We ran HSE06+D3(BJ) on TaRe3S5Te3 [Pm] and found that its average DOS within approximately ±0.4 eV of the Fermi level is 0.149 states/eV per atom.
We ran r²SCAN+D3(BJ) on monoclinic VHfSe3Te [No. 6] (ISPIN = 1) and found that its average DOS within approximately ±0.4 eV of the Fermi level is 0.657 states/eV per atom.
When hexagonal TiCo6Si4 [No. 187] is calculated with TASK, the average DOS within approximately ±0.4 eV of the Fermi level is 0.656 states/eV per atom.
When trigonal W3Ba6O14 [No. 143] is calculated with LDA, the average DOS within approximately ±0.4 eV of the Fermi level is 0.585 states/eV per atom.
When orthorhombic Sb2InSn [No. 65] is calculated with rMS-RPBEl, the average DOS within approximately ±0.4 eV of the Fermi level is 0.514 states/eV per atom.
We ran r²SCAN on ZrMn6AlIn3Sn2 [P-6m2] (spins alternating (10-11) planes) and found that its average DOS within approximately ±0.4 eV of the Fermi level is 0.650 states/eV per atom and its largest atomic spin magnetic moment is 3.060 Bohr magnetons.
When tetragonal Pt2Co [No. 141] (ISPIN = 1) is calculated with GGA-PBEsol, the average DOS within approximately ±0.4 eV of the Fermi level is 1.971 states/eV per atom.
When GdCoPbSi2 [Fmm2] is calculated with HSE06, the average DOS within approximately ±0.4 eV of the Fermi level is 0.281 states/eV per atom, the electron spin polarization in an energy window around E_F is 3.98 % and the largest atomic spin magnetic moment is 7.130 Bohr magnetons.
We ran LDA on CuSn2O3 [P4mm] (+0.75% uniaxial strain along [110]) and found that its average DOS within approximately ±0.4 eV of the Fermi level is 0.333 states/eV per atom.
When triclinic PdFeSe4 [No. 2] is calculated with GGA-PBEsol, the average DOS within approximately ±0.4 eV of the Fermi level is 0.637 states/eV per atom and the ΔE relative to the P21/c configuration is 9.873 meV/atom.
When Au3Ag6In2 [C2/m] is calculated with LDA, the average DOS within approximately ±0.4 eV of the Fermi level is 0.283 states/eV per atom.
When tetragonal CuZn7O8 [No. 123] (+2% (110) biaxial strain, out-of-plane dimension fixed) is calculated with GGA-PBEsol, the average DOS within approximately ±0.4 eV of the Fermi level is 0.138 states/eV per atom, the electron spin polarization in an energy window around E_F is -12.56 %, the largest atomic spin magnetic moment is 0.278 Bohr magnetons, the strain energy E_s is 9.680 meV/atom and the mean in-plane normal stress in the tension-positive convention is 7.684 GPa.
We ran r²SCAN on tetragonal Al11Ti5 [No. 99] (+3.6% uniaxial strain parallel to [110]) and found that its average DOS within approximately ±0.4 eV of the Fermi level is 0.449 states/eV per atom, its strain energy E_s is 12.43 meV/atom and its uniaxial stress σ (positive in tension) is 6.911 GPa.
We ran BEEF-vdW on Pb4Hf3RuO12 [P4/mmm] and found that its average DOS within approximately ±0.4 eV of the Fermi level is 0.233 states/eV per atom.
When monoclinic BiSn2Pd8 [No. 12] (+0.8% uniaxial strain parallel to [100]) is calculated with BEEF-vdW, the average DOS within approximately ±0.4 eV of the Fermi level is 0.448 states/eV per atom.
We ran vdW-DF2 on rhombohedral In6AuAg2Ni3Pd3 [No. 146] and found that its average DOS within approximately ±0.4 eV of the Fermi level is 0.475 states/eV per atom.
When cubic AlPtSr [No. 198] is calculated with GGA-PBEsol, the average DOS within approximately ±0.4 eV of the Fermi level is 0.508 states/eV per atom.
When orthorhombic Pt6GeSi2 [No. 63] is calculated with GGA-PBEsol, the average DOS within approximately ±0.4 eV of the Fermi level is 0.268 states/eV per atom and the ΔE relative to the Fmmm configuration is -4.945 meV/atom.
When cubic GaCo2V [No. 225] is calculated with GGA-PBEsol, the average DOS within approximately ±0.4 eV of the Fermi level is 0.722 states/eV per atom, the electron spin polarization in an energy window around E_F is 42.53 % and the largest atomic spin magnetic moment is 0.896 Bohr magnetons.
We ran r²SCAN on Cu2PtNiAl4 [Pmmm] and found that its average DOS within approximately ±0.4 eV of the Fermi level is 0.235 states/eV per atom and its ΔE relative to the P4/mmm configuration is 10.69 meV/atom.
When Pt2GeSn [Pmmn] is calculated with HSE06, the average DOS within approximately ±0.4 eV of the Fermi level is 0.319 states/eV per atom.
We ran GGA-PBEsol on monoclinic Bi3La4Te [No. 13] and found that its average DOS within approximately ±0.4 eV of the Fermi level is 0.364 states/eV per atom, its arithmetic mean of the Voigt and Reuss shear moduli is 29.18 GPa, its isotropic Young's modulus in the Voigt–Reuss–Hill (VRH) scheme is 74.39 GPa, its highest phonon frequency at q = 0 for the cell used in the calculation is 132.3 cm⁻¹, its ΔE relative to the I4/mmm configuration is 2.034 meV/atom and its Hill-averaged Poisson ratio is 0.275.
We ran HSE06 on Fe3Ir2Pt4Ni3 [P2/m] and found that its average DOS within approximately ±0.4 eV of the Fermi level is 0.287 states/eV per atom, its electron spin polarization in an energy window around E_F is -16.63 % and its largest atomic spin magnetic moment is 3.662 Bohr magnetons.
We ran GGA-PBEsol on HfSn3S4Te4 [C2] and found that its average DOS within approximately ±0.4 eV of the Fermi level is 0.363 states/eV per atom.
When orthorhombic GaHgZnV [No. 47] is calculated with HISS, the average DOS within approximately ±0.4 eV of the Fermi level is 0.231 states/eV per atom.
When anticotunnite Mg2Si (-0.8% uniaxial strain parallel to [001]) is calculated with BEEF-vdW, the average DOS within approximately ±0.4 eV of the Fermi level is 0.207 states/eV per atom, the strain energy E_s is 0.420 meV/atom and the uniaxial stress σ (positive in tension) is -0.932 GPa.
When orthorhombic Al5Ru6W [No. 65] is calculated with GGA-PBEsol, the average DOS within approximately ±0.4 eV of the Fermi level is 0.533 states/eV per atom, the arithmetic mean of the Voigt and Reuss shear moduli is 123.3 GPa, the isotropic Young's modulus in the Voigt–Reuss–Hill (VRH) scheme is 315.9 GPa, the Hill-averaged Poisson ratio is 0.281, the isotropic aggregate V_P is 6.514 km s⁻¹ and the transverse acoustic velocity v_T in polycrystalline form is 3.597 km s⁻¹.
When hexagonal TaMo2TiTe8 [No. 187] is calculated with LDA, the average DOS within approximately ±0.4 eV of the Fermi level is 0.442 states/eV per atom.
We ran LAK on Ag10AlCd [C2/m] (-2.25% biaxial strain in the (010) plane) and found that its average DOS within approximately ±0.4 eV of the Fermi level is 0.260 states/eV per atom.
We ran v2-sregTM on NbMo3Se6Te2 [P3m1] (remark: doubtful: the average over energy may be far from the value at the Fermi level itself, and can even change the other way) and found that its average DOS within approximately ±0.4 eV of the Fermi level is 0.262 states/eV per atom.
When TiNb2MoS8 [Imm2] (on the lattice of ZrNb2MoS8) is calculated with rev-vdW-DF2, the average DOS within approximately ±0.4 eV of the Fermi level is 0.675 states/eV per atom.
We ran rev-vdW-DF2 on orthorhombic CoZrSi [No. 62] (+2.4% (010) biaxial strain, out-of-plane dimension fixed) and found that its average DOS within approximately ±0.4 eV of the Fermi level is 0.737 states/eV per atom.